Calculated properties

DFT (LDA) gives rhombohedral Ta2W3Mo2 (R-3m, no. 166) a density of states within about 0.2 eV of the Fermi energy of 0.408 states/eV per atom. rev-vdW-DF2 predicts that a (0001)-oriented film of Mn2Ga2Sn (thickness t ≈ 15 Å (ordered-cell indices)) has a density of states within about 0.2 eV of the Fermi energy of 0.704 states/eV per atom, a spin polarisation in the vicinity of the Fermi level of -31.69 % and a highest spin magnetic moment among all atomic sites of 2.564 μ_B. DFT (r2SCAN) predicts that a (10-10)-oriented surface of hexagonal Sr2Ag3In6 (P-62m, no. 189) (thickness t = 21.9 Å) (remark: doubtful) has a density of states within about 0.2 eV of the Fermi energy of 0.355 states/eV per atom. DFT (r2SCAN) gives rhombohedral RuCuZn2 (R-3m, no. 166) (remark: doubtful) a density of states within about 0.2 eV of the Fermi energy of 0.468 states/eV per atom. r2SCAN+D3(BJ)-ATM predicts that a (1 1 0)-oriented surface of tetragonal RhPd5 (P4/mmm, no. 123) (thickness t = 3.9 Å) (remark: doubtful) has a density of states within about 0.2 eV of the Fermi energy of 1.932 states/eV per atom. hybrid DFT (HSE06) predicts that a (10-10)-oriented surface of trigonal NiCu5 (P-3m1, no. 164) (thickness t = 8.7 Å) has a density of states within about 0.2 eV of the Fermi energy of 0.241 states/eV per atom, a spin polarisation in the vicinity of the Fermi level of -8.05 % and a highest spin magnetic moment among all atomic sites of 1.010 μ_B. DFT (PBEsol) gives orthorhombic V5Co (Cmmm, no. 65) a density of states within about 0.2 eV of the Fermi energy of 0.944 states/eV per atom, a G_VRH of 66.67 GPa, a polycrystalline Young's modulus (Hill) of 181.4 GPa, a VRH Poisson's ratio of 0.360, an isotropic aggregate V_P of 6.575 km/s and a transverse acoustic velocity v_T in polycrystalline form of 3.075 km/s. hybrid DFT (HSE06) predicts that a (101)-oriented film of EuRu2As2 (~8 Å thick, outermost As replaced by Si) has a density of states within about 0.2 eV of the Fermi energy of 0.277 states/eV per atom, a spin polarisation in the vicinity of the Fermi level of 6.29 % and a highest spin magnetic moment among all atomic sites of 6.958 μ_B. hybrid DFT (HSE06) predicts that a (1 1 0)-oriented surface of tetragonal Sr3Ca4Zn (P4/mmm, no. 123) (thickness t = 11.0 Å) has a density of states within about 0.2 eV of the Fermi energy of 0.989 states/eV per atom. hybrid DFT (HSE06) gives a (010)-oriented film of Nb3MoRu2 (parent-cubic {110} orientation, thickness of about 13 Å, with replacement of the outermost ruthenium by nickel) a density of states within about 0.2 eV of the Fermi energy of 0.611 states/eV per atom. hybrid DFT (HSE06) predicts that a (1 0 0)-oriented surface of tetragonal MgAgZn2 (I-4m2, no. 119) (thickness t = 6.1 Å) has a density of states within about 0.2 eV of the Fermi energy of 0.326 states/eV per atom. BEEF-vdW gives a (1 0 0)-oriented surface of tetragonal Zr6MoRh (I4/mmm, no. 139) (thickness t = 11.6 Å) a density of states within about 0.2 eV of the Fermi energy of 1.182 states/eV per atom. DFT (PBEsol) gives a (0 0 1)-oriented surface of tetragonal Sc2TiMnSi2 (P-4m2, no. 115) (thickness t = 21.1 Å) a density of states within about 0.2 eV of the Fermi energy of 0.877 states/eV per atom, a spin polarisation in the vicinity of the Fermi level of -8.22 % and a highest spin magnetic moment among all atomic sites of 1.588 μ_B. rVV10 gives cubic ZrCo2Al (Fm-3m, no. 225) a density of states within about 0.2 eV of the Fermi energy of 0.418 states/eV per atom, a ⟨v_F⟩ of 3.521 10⁵ m/s, a spin polarisation in the vicinity of the Fermi level of 80.66 % and a highest spin magnetic moment among all atomic sites of 0.599 μ_B. DFT (r2SCAN) gives tetragonal Mg4Zr5 (I4/mmm, no. 139) a density of states within about 0.2 eV of the Fermi energy of 1.013 states/eV per atom. DFT (r2SCAN) predicts that a (010)-oriented film of Ca2AlSi (~11 Å thick, indexed on the ordered crystal's axes, outermost Ca replaced by Sr) has a density of states within about 0.2 eV of the Fermi energy of 0.420 states/eV per atom. rMS-RPBEl gives the (100) surface of ZrBi (P4/nmm) (11.9 Å film) a density of states within about 0.2 eV of the Fermi energy of 0.597 states/eV per atom. MS1 predicts that a (10-11)-oriented film of MgB2 (magnesium diboride) (~11 Å thick, outermost Mg replaced by Au) has a density of states within about 0.2 eV of the Fermi energy of 0.142 states/eV per atom. DFT (r2SCAN) gives a (1 1 0)-oriented surface of tetragonal Nb8Au (I4/mmm, no. 139) (thickness t = 20.5 Å) a density of states within about 0.2 eV of the Fermi energy of 0.991 states/eV per atom. HISS gives the (110) surface of Sc5Ag4Zn (P4/mmm) (7.2 Å film) a density of states within about 0.2 eV of the Fermi energy of 0.702 states/eV per atom. DFT (PBEsol) predicts that a (11-20)-oriented surface of rhombohedral Sb3Te2 (R-3m, no. 166) (thickness t = 10.5 Å) has a density of states within about 0.2 eV of the Fermi energy of 0.476 states/eV per atom. BLYP predicts that a (0 1 0)-oriented surface of orthorhombic WSi2C3 (Imm2, no. 44) (thickness t = 4.8 Å) has a density of states within about 0.2 eV of the Fermi energy of 0.137 states/eV per atom. vdW-DF3-opt2 gives a (1 0 1)-oriented surface of tetragonal Y5Ru4Ni (P4/mmm, no. 123) (thickness t = 13.2 Å) a density of states within about 0.2 eV of the Fermi energy of 0.720 states/eV per atom. WC predicts that orthorhombic Sr3Ga4 (Immm, no. 71) has a density of states within about 0.2 eV of the Fermi energy of 0.641 states/eV per atom. DFT (PBEsol) gives a (10-10)-oriented surface of trigonal V2Mo3Cr4 (P-3m1, no. 164) (thickness t = 7.3 Å) a density of states within about 0.2 eV of the Fermi energy of 0.999 states/eV per atom. HISS predicts that a (0 1 0)-oriented surface of monoclinic Ag5Sn (C2/m, no. 12) (thickness t = 8.8 Å) has a density of states within about 0.2 eV of the Fermi energy of 0.188 states/eV per atom. DFT (r2SCAN) gives a (1 0 0)-oriented surface of tetragonal Np2Ni2In (P4/mbm, no. 127) (thickness t = 3.5 Å) (remark: not the ground state) a density of states within about 0.2 eV of the Fermi energy of 0.691 states/eV per atom, a spin polarisation in the vicinity of the Fermi level of 24.74 % and a highest spin magnetic moment among all atomic sites of 4.102 μ_B. vdW-DF3-opt1 predicts that trigonal Sc2O (P-3m1, no. 164) has a density of states within about 0.2 eV of the Fermi energy of 0.983 states/eV per atom and a ⟨v_F⟩ of 2.360 10⁵ m/s. DFT (LDA) gives trigonal Ti3MoAl2 (P-3m1, no. 164) a density of states within about 0.2 eV of the Fermi energy of 0.478 states/eV per atom. DFT (r2SCAN) gives La3Ru2Cu4 (C2/m) a density of states within about 0.2 eV of the Fermi energy of 0.598 states/eV per atom. hybrid DFT (HSE06) gives a (0 1 0)-oriented surface of orthorhombic Sc3SiSe2 (Immm, no. 71) (thickness t = 10.8 Å) a density of states within about 0.2 eV of the Fermi energy of 0.239 states/eV per atom. DFT (PBEsol) predicts that the (11-20) surface of NiRhF6 (P312) (9.5 Å film) has a density of states within about 0.2 eV of the Fermi energy of 0.668 states/eV per atom, a spin polarisation in the vicinity of the Fermi level of -70.41 % and a highest spin magnetic moment among all atomic sites of 1.767 μ_B.